Calculated properties

- amorphous indium-gallium oxide (1:2 In:Ga), Ga atom (bonded to 5 O at 1.86 to 2.09 Å), defect-free, quenched sample 8: LAK on r2SCAN geometries (remark: such values missed their lab check; a learned potential made the glass) quadrupole coupling C_Q of ⁷¹Ga 12.5 MHz
- amorphous indium-gallium oxide (1:5 In:Ga), Ga atom (neighbours O at 1.85, 1.92, 1.92 and 2.04 Å; H at 1.71 Å; nearest metal Ga at 2.91 Å; 1.71 Å from the defect) at interstitial H (charge -1; as H on metal; nearest metals Ga at 1.7 Å, In at 1.8 Å, Ga at 2.3 Å, In at 2.8 Å and Ga at 3.6 Å): HSE06 on r2SCAN geometries (remark: such values missed their lab check; a learned potential made the glass; usually not the lowest form at this charge) quadrupole coupling C_Q of ⁷¹Ga 9.8 MHz, field-gradient asymmetry η 0.30
- amorphous InGaZnO4 generated with a cooling rate of 3 K/ps, Ga atom (bonded to 4 O; 2.64 Å from the defect) at interstitial H (charge -1; as H on metal; nearest metals Ga at 1.8 Å, In at 1.9 Å, Ga at 2.6 Å, In at 2.8 Å and Zn at 3.5 Å): r²SCAN (remark: such values missed their lab check; a learned potential made the glass; usually not the lowest form at this charge; includes a lasting rearrangement of the glass) quadrupole coupling C_Q of ⁷¹Ga -21.0 MHz, field-gradient asymmetry η 0.59
- amorphous gallium-zinc oxide (5:1 Ga:Zn), Ga atom (bonded to 6 O; to 5 O without the defect; 2.80 Å from the defect) at interstitial H (charge -1; as a hydroxyl; nearest metals Zn at 2.5 Å, Ga at 2.5 Å, Ga at 2.6 Å, Ga at 2.6 Å and Ga at 2.8 Å): LAK on r2SCAN geometries (remark: such values missed their lab check; a learned potential made the glass; metals trap two of the electrons) quadrupole coupling C_Q of ⁷¹Ga 12.1 MHz
- amorphous 2:3:1 indium-gallium-zinc oxide, Ga atom (bonded to 5 O; 3.90 Å from the defect) at interstitial H (charge -1; as H on metal; nearest metals Ga at 1.9 Å, Ga at 2.0 Å, In at 2.0 Å, Zn at 2.6 Å and In at 3.3 Å): HSE06 on r2SCAN geometries (remark: such values missed their lab check; a learned potential made the glass; usually not the lowest form at this charge) quadrupole coupling C_Q of ⁷¹Ga 20.7 MHz
- amorphous In-Ga-Zn oxide (In:Ga:Zn = 1:1:4), Ga atom (with a share of the trapped electrons; neighbours O at 1.88, 1.90 and 1.92 Å; nearest metal In at 2.58 Å; 1.55 Å from the defect) at an O vacancy with one H 4.2 Å away (charge -1; as H on metal; the missing O was bonded to 1 In and 3 Zn; the metals nearest to the vacant site are Ga at 1.5 Å, In at 1.8 Å, Zn at 2.5 Å, Zn at 2.6 Å and Zn at 3.3 Å): LAK on r2SCAN geometries (remark: such values missed their lab check; a learned potential made the glass; metals trap two of the electrons, and in HSE06 such forms are almost never as stable as charge +1) quadrupole coupling C_Q of ⁷¹Ga -23.8 MHz, field-gradient asymmetry η 0.66
- amorphous gallium-zinc oxide (1:5 Ga:Zn), Ga atom (bonded to 4 O; 2.94 Å from the defect) at an O vacancy (charge +2; the missing O was bonded to 4 Zn; nearest metals Zn at 1.9 Å, Zn at 2.0 Å, Zn at 2.3 Å, Zn at 2.4 Å and Ga at 2.9 Å): r²SCAN (remark: such values missed their lab check; a learned potential made the glass) quadrupole coupling C_Q of ⁷¹Ga 17.6 MHz, field-gradient asymmetry η 0.57
- amorphous In-Ga-Zn oxide (In:Ga:Zn = 3:1:1), Ga atom (bonded to 6 O; 2.62 Å from the defect) at interstitial H (charge +1; as a hydroxyl; nearest metals Ga at 2.4 Å, In at 2.6 Å, Ga at 2.6 Å, In at 2.9 Å and In at 2.9 Å): HSE06 on r2SCAN geometries (remark: such values missed their lab check; a learned potential made the glass; the sign means little, as η is near 1) quadrupole coupling C_Q of ⁷¹Ga -16.9 MHz
- amorphous indium-gallium oxide (2:1 In:Ga), Ga atom (bonded to 5 O; 3.04 Å from the defect) at interstitial H (charge -1; as H on metal; nearest metals Ga at 1.7 Å, In at 1.9 Å, Ga at 3.0 Å, In at 3.2 Å and In at 3.4 Å): HSE06 on r2SCAN geometries (remark: such values missed their lab check; a learned potential made the glass; the structure isn't a minimum in HSE06; usually not the lowest form at this charge) quadrupole coupling C_Q of ⁷¹Ga -22.6 MHz
- amorphous In-Ga oxide (In:Ga = 1:1), Ga atom (bonded to 5 O; 3.52 Å from the defect) at an O vacancy (charge 0; the missing O was bonded to 1 In and 2 Ga; nearest metals Ga at 1.5 Å, In at 1.6 Å, Ga at 2.6 Å, Ga at 3.3 Å and In at 3.4 Å): HSE06 on r2SCAN geometries (remark: such values missed their lab check; a learned potential made the glass) quadrupole coupling C_Q of ⁷¹Ga 21.9 MHz
- glassy Ga2O3, Ga atom (bonded to 5 O at 1.88 to 2.02 Å), defect-free, quenched sample 5: LAK on r2SCAN geometries (remark: such values missed their lab check; a learned potential made the glass) quadrupole coupling C_Q of ⁷¹Ga 9.9 MHz
- amorphous 1:4:1 indium-gallium-zinc oxide, Ga atom (bonded to 4 O; 3.49 Å from the defect) at an O vacancy holding one H (charge -1; as H on metal; the missing O was bonded to 1 In and 2 Ga; nearest metals In at 1.8 Å, Ga at 1.8 Å, Ga at 2.4 Å, Ga at 3.2 Å and Ga at 3.3 Å): HSE06 on r2SCAN geometries (remark: such values missed their lab check; a learned potential made the glass; metals trap two of the electrons, and in HSE06 such forms are almost never as stable as charge +1) quadrupole coupling C_Q of ⁷¹Ga 15.0 MHz
- amorphous 1:3:2 indium-gallium-zinc oxide, Ga atom (bonded to 4 O; 3.27 Å from the defect) at an O vacancy with one H 2.2 Å away (charge -1; as H on metal; the missing O was bonded to 3 Ga; the metals nearest to the vacant site are Ga at 1.6 Å, Ga at 1.6 Å, Ga at 2.5 Å, Ga at 3.2 Å and Ga at 3.3 Å): HSE06 on r2SCAN geometries (remark: such values missed their lab check; a learned potential made the glass; metals trap two of the electrons, and in HSE06 such forms are almost never as stable as charge +1) quadrupole coupling C_Q of ⁷¹Ga 23.1 MHz
- amorphous gallium-zinc oxide (1:2 Ga:Zn), Ga atom (bonded to 4 O; 3.94 Å from the defect) at interstitial H (charge +1; as a hydroxyl; nearest metals Zn at 2.3 Å, Zn at 2.4 Å, Ga at 2.5 Å, Zn at 2.5 Å and Zn at 2.5 Å): LAK on r2SCAN geometries (remark: such values missed their lab check; a learned potential made the glass; the sign means little, as η is near 1) quadrupole coupling C_Q of ⁷¹Ga -7.3 MHz
- amorphous 1:2:1 indium-gallium-zinc oxide, Ga atom (bonded to 4 O at 1.84 to 1.92 Å), defect-free, quenched sample 8: LAK on r2SCAN geometries (remark: such values missed their lab check; a learned potential made the glass) quadrupole coupling C_Q of ⁷¹Ga 16.8 MHz
- amorphous 1:3:6 indium-gallium-zinc oxide, Ga atom (bonded to 4 O at 1.82 to 1.89 Å) (the higher in coupling of 2 such), defect-free, quenched sample 7: LAK on r2SCAN geometries (remark: such values missed their lab check; a learned potential made the glass) quadrupole coupling C_Q of ⁷¹Ga 17.0 MHz
- amorphous gallium-zinc oxide (2:1 Ga:Zn), Ga atom (bonded to 4 O at 1.82 to 1.96 Å), defect-free, quenched sample 3: LAK on r2SCAN geometries (remark: such values missed their lab check; a learned potential made the glass) quadrupole coupling C_Q of ⁷¹Ga 18.1 MHz
- amorphous indium-gallium oxide (3:1 In:Ga), Ga atom (bonded to 4 O; 3.77 Å from the defect) at an O vacancy (charge +2; the missing O was bonded to 3 In and 1 Ga; nearest metals In at 2.1 Å, Ga at 2.4 Å, In at 2.5 Å, In at 2.7 Å and Ga at 3.3 Å): LAK on r2SCAN geometries (remark: such values missed their lab check; a learned potential made the glass; the sign means little, as η is near 1) quadrupole coupling C_Q of ⁷¹Ga -5.9 MHz
- amorphous gallium-zinc oxide (1:1 Ga:Zn), Ga atom (bonded to 4 O; 3.61 Å from the defect) at interstitial H (charge -1; as H on metal; nearest metals Zn at 1.7 Å, Zn at 1.7 Å, Zn at 3.2 Å, Ga at 3.3 Å and Ga at 3.3 Å): r²SCAN (remark: such values missed their lab check; a learned potential made the glass; usually not the lowest form at this charge) quadrupole coupling C_Q of ⁷¹Ga -13.1 MHz, field-gradient asymmetry η 0.65
- amorphous 2:1:1 indium-gallium-zinc oxide, Ga atom (bonded to 4 O; 3.43 Å from the defect) at an O vacancy holding one H (charge -1; as H on metal; the missing O was bonded to 1 In, 1 Ga and 1 Zn; nearest metals Ga at 1.5 Å, In at 1.9 Å, Zn at 2.4 Å, Ga at 3.4 Å and Ga at 3.6 Å): r²SCAN (remark: such values missed their lab check; a learned potential made the glass; it may ionize in a larger cell; metals trap two of the electrons, and in HSE06 such forms are almost never as stable as charge +1) quadrupole coupling C_Q of ⁷¹Ga 18.7 MHz, field-gradient asymmetry η 0.46